Crystal; Symmetry; System; Method; Remark; Net magnetic moment [μB/atom]
PdCu2Cr; #123; -; HSE06; -; 1.13
paramontroseite vanadium dioxide; -; -2.4% (010) biaxial strain; r2SCAN+rVV10; -; 0.33
PtCuPd4Fe2; #65; at 8 gigapascals; v2-sregTM; -; 0.96
MoTlLiF6; #149; -; WC; -; 0.22
ZnIrBa2O6; #225; +2% (001) biaxial strain; HSE06; not the ground state; 0.30
RuDyAsO; #129; in the LaRuAsO lattice; r2SCAN; -; 1.20
CoAuP; #216; -; HSE12s; -; 0.67
HgMn4STe4; #160; -; r2SCAN; not the ground state; 2.00